First-principles data

| Crystal | Space group | Case | experimental value | Method | Result |
|---|---|---|---|---|---|
| MgSiTe3 | R3m, rhombohedral | - | - | rVV10 | length of lattice vector a 3.989 Å; c 30.96 Å; density 5.080 g/cm³; mean NN distance 2.826 Å; average interlayer spacing 10.32 Å |
| W2MoGe2Si4 | Fmm2 | V substituting for W (next to 2 Ge and 8 Si), 1 in 6 | - | r²SCAN | length of lattice vector a 4.584 Å; lattice constant b 7.936 Å; c 13.73 Å; average bond length at the dopant site (10 nearest neighbors) 2.611 Å; relative variation of the volume per atom -0.579 % |
| AgBr6Cs2Sb double perovskite | - | Se_Br, 1-in-18 replacement | - | GGA-PBEsol | length of lattice vector a 11.02 Å; average bond length at the dopant site (2 nearest neighbors) 2.560 Å; relative variation of the volume per atom -1.635 % |
| Mo2S3Se | P-1, triclinic | Fe_Mo (next to 4 S and 2 Se), 1-in-8 replacement | - | PBE+D3(BJ) | length of lattice vector a 3.175 Å; lattice constant b 5.504 Å; c 12.59 Å; average bond length at the dopant site (6 nearest neighbors) 2.362 Å; relative variation of the volume per atom -0.673 % |
| Ti2GaAs3 | P-6m2 | Ge substituting for As (next to 3 Ga and 3 Ti), 1 in 12 | - | r²SCAN | length of lattice vector a 3.763 Å; c 8.985 Å; average bond length at the dopant site (6 nearest neighbors) 2.549 Å; relative variation of the volume per atom -5.493 % |
| AlB2N2P | Imm2, orthorhombic | - | - | GGA-PBEsol | length of lattice vector a 2.558 Å; lattice constant b 4.218 Å; c 14.54 Å; density 2.277 g/cm³; mean NN distance 1.601 Å; shortest interatomic distance 1.448 Å |
| GeN8Si4Sn | P1, triclinic | Ga_Si (site 4 of 4), 1-in-8 replacement | - | GGA-PBEsol | length of lattice vector a 5.800 Å; lattice constant b 5.850 Å; c 5.852 Å; average bond length at the dopant site (4 nearest neighbors) 1.970 Å; relative variation of the volume per atom 1.792 % |
| TiTaSi2 | P-6m2 | Zr substituting for Ti, 11.1% Zr | - | GGA-PBEsol | length of lattice vector a 2.925 Å; c 8.291 Å; average bond length at the dopant site (12 nearest neighbors) 2.836 Å; relative variation of the volume per atom 1.256 % |
| BaAsBr | Cc | - | - | GGA-PBEsol | length of lattice vector a 9.663 Å; lattice constant b 4.934 Å; c 9.640 Å; density 4.870 g/cm³; mean NN distance 2.918 Å; ∠(a, c) of the conventional cell 119.9 degrees |
| MgO2Zn | P-4m2, tetragonal | Al_Mg, 1-in-8 replacement | - | GGA-PBEsol | length of lattice vector a 3.248 Å; c 4.495 Å; average bond length at the dopant site (4 nearest neighbors) 1.803 Å; relative variation of the volume per atom 0.101 % |
| Mg3Te4Zn | P-43m, cubic | Al_Mg, 1-in-12 replacement | - | GGA-PBE | length of lattice vector a 6.433 Å; average bond length at the dopant site (4 nearest neighbors) 2.734 Å; relative variation of the volume per atom 0.220 % |
| Cl6Cs2Te | Fm-3m, cubic | - | a = 10.47 Å (K2PtCl6 type (J1_1)) | LDA | length of lattice vector a 10.09 Å |
| CGe4Si3 | P3m1, trigonal | - | - | GGA-PBE | length of lattice vector a 3.798 Å; c 12.60 Å; density 4.080 g/cm³; mean NN distance 2.268 Å; shortest interatomic distance 2.036 Å |
| C | Fd-3m | - | a = 3.567 Å (diamond, 298 K, natural specimen, X-ray diffraction), density = 3.5 g/cm³ (diamond (bort)) | GGA-PBE | length of lattice vector a 3.571 Å; density 3.505 g/cm³; mean NN distance 1.546 Å; average bond length from C to its 4 closest atoms 1.546 Å |
| CoHfPt6 | P4/mmm, tetragonal | Ni_Co, 1-in-4 replacement | - | GGA-PBEsol | length of lattice vector a 3.918 Å; c 7.807 Å; average bond length at the dopant site (12 nearest neighbors) 2.742 Å; relative variation of the volume per atom -0.112 % |
| PdTaNbSe6 | Cm | - | - | PBE+D3(BJ) | length of lattice vector a 12.27 Å; lattice constant b 3.347 Å; c 10.32 Å; density 7.427 g/cm³; mean NN distance 2.531 Å; ∠(a, c) of the conventional cell 115.7 degrees |